When the band of the Mo-O stretch of O bonded to two Co and Mo (one mode per cell) at the reacting site after the step MoO2Cl2 → MoO2Cl* + Cl* on uncovered (0001) face of cobalt (0.8 nm² surface cell) is calculated with r2SCAN+rVV10 (remark: the product may have lower forms), the mean bond length ⟨r⟩ of the stretching bonds is 1.848 Å and the Cartesian IFC between the bonded atoms in the bond direction is 19.6 eV/Å².
When one impact of a neutral 25 eV Xe atom on initially bare Si(100), with buckled dimers (p(2×2)), after adding 13.5 F per nm² (incident along the normal, aimed at a point 0.1 Å from the highest Si atom, on a line that passes 1.30 Å from F 0.8 Å above the top and 1.50 Å from F 0.6 Å above the top, slab at 0 K, at the moment of the greatest force on the projectile) is calculated with r2SCAN molecular dynamics (remark: the slab is thin for this impact; one trajectory, not a mean), the projectile position along the inward surface normal, with the highest host atom as zero is -1.75 Å.
When a Ga atom (with a share of the trapped electrons; neighbours O at 1.89, 1.93 and 1.98 Å; nearest metal Ga at 2.54 Å; 1.55 Å from the defect) at an O vacancy (charge 0; the missing O was bonded to 2 Ga and 1 Zn; nearest metals Ga at 1.5 Å, Ga at 1.7 Å, Zn at 2.5 Å, Ga at 3.5 Å and Ga at 3.8 Å) in amorphous Ga-Zn-O with Ga:Zn = 1:1 is calculated with DFT (r2SCAN) (remark: not checked against measurements; a learned potential made the glass; with the core hole its sign may differ), the ΔE_B(Ga 1s, initial state) with respect to the pristine-film Ga average is 0.47 eV and the initial-state chemical shift of the Ga 1s XPS binding energy from the same atom's defect-free value is 0.27 eV.
We ran DFT (r2SCAN) on vacancy-mediated Zr diffusion in RhAl (rhodium aluminide) (Pm3̄m, no. 221) (replacing rhodium, with a rhodium-site vacancy as its partner) (remark: not checked against measurements; an upper bound; activation energies built on it missed their lab check) and found that its migration barrier in all three dimensions is 3.85 eV and its highest transition-state energy among the impurity hops, referenced to the ground-state impurity–vacancy complex is 2.00 eV.
We ran G0W0@ωB97X-D3(BJ)//ωB97X-D3(BJ) on gaseous SnCl2Br2 (name: dibromodichlorotin) (remark: not checked against measurements) and found that its binding energy of occupied level 8 counted down from the HOMO, degenerate levels counted once is 17.3 eV, its binding energy of occupied level 9 counted down from the HOMO, degenerate levels counted once is 24.8 eV, its binding energy of occupied level 10 counted down from the HOMO, degenerate levels counted once is 25.3 eV and its binding energy of occupied level 11 counted down from the HOMO, degenerate levels counted once is 25.9 eV.
When the gas-phase protolysis BBr2OH + H2O → BBr(OH)2 + HBr is calculated with ωB97M-V//ωB97X-D3(BJ) (remark: this method missed its lab check on activation energies), the ΔH‡ (298 K, singlet path, vs. separated reactants) is 26.4 kJ/mol.
We ran harmonic transition-state theory on RPBE//rev-vdW-DF2 on the reaction Ru(C2H4)Cl(CO)3* → RuCl(CO)3* + C2H4* on Al/Ru-terminated RuAl(110) (remark: a ligand is bound by another atom than usual; no saddle was found on the path) and found that its log10 of the forward rate constant in s⁻¹ at 200 °C is 12.0, its log10 of the forward rate constant in s⁻¹ at 300 °C is 12.9 and its log10 of the forward rate constant in s⁻¹ at 400 °C is 13.1.
We ran HSE06+D3(BJ) on an O dangling bond (backed by one Si) with added H near the interface of amorphous SiO2 on monolayer MoS2 (d_int = 3.4 Å (in a-SiO₂, from interface #2)) (remark: one site in one model) and found that its net spin magnetic moment in charge state 0 is 0.00 μB.
When zinc-blende SiC (3C, F-43m) with 3.12% Be substitution on the C sublattice (1.5×10²¹ dopants/cm³) (regular array of uncharged dopant atoms, r2SCAN-optimized cell of the undoped host, site point group -42m, spin-orbit effects omitted) is calculated with DFT (r2SCAN) (remark: not checked against measurements; another form is close in energy, and other methods may prefer it; the valence band edge is ill-defined), the calculated mean energy of the lowest minority-spin impurity band in the gap above the valence band edge is 0.79 eV, the calculated lower edge of the lowest minority-spin in-gap impurity band relative to the VBM is 0.52 eV, the calculated top of the lowest minority-spin impurity-derived gap band above E_v is 1.06 eV, the degree of occupation of the lowest minority-spin impurity band in the forbidden gap is 100 %, the fraction on Be of the lowest minority-spin impurity band in the gap is 25 % and the percentage of the lowest-energy minority-spin dopant-induced gap band residing on atoms next to beryllium is 28 %.
When a surface Ta atom (bonded to 10 Ta, and to Si of the adsorbate; level with the adsorbate-free surface's top heavy atom) beside the adsorbed product of the step SiHMe3 → SiMe3* + H* on uncovered (110) face of tantalum (adsorbed at a surface density of 0.81 × 10¹⁴ per cm²) is calculated with PBEsol ΔSCF on r2SCAN+rVV10 geometries (remark: its lab check passed, but had no case like this; the product may have lower forms), the Ta 4f7/2 core-level binding energy (CLBE, Fermi-level reference, aligned to one measured peak) is 21.89 eV and the ΔE_B(Ta 4f7/2) relative to the substrate line is 0.32 eV.
When Fe substituting for B at the As core of a 90° Shockley partial in BAs (boron arsenide) (F4̄3m, no. 216) (Burgers vector 1/6⟨112⟩, line along ⟨110⟩, glide plane (111), core structure: glide set, with the double-period reconstruction, one defect per 13.5 Å of line) is calculated with HSE06 on r2SCAN geometries (remark: the same calculation in r2SCAN missed its lab check in Si; the core shifts or is rebuilt, so it depends on the defects' spacing; includes the potential of a charged line, which depends on the cell), the E_b to the dislocation, attraction positive, E_F − E_VBM = 46% of E_g, q = -2 at the core and -1 in the bulk is 2.79 eV and the binding energy to the dislocation in charge state -2 (positive = attractive) is 3.91 eV.
We ran rev-vdW-DF2 on subsurface hydrogen occupying an interstitial position in Mo(100) (hydrogen overlayer of 15.1 atoms/nm² (12 per cell), most loosely bound atom at its most stable interstitial site 2.15–4.3 Å deep, others left adsorbed) and found that its max. host atom displacement (combined effect of all H in the cell) is 0.35 Å and its substrate distortion energy E_dist per cell from all hydrogen atoms combined is 1.00 eV.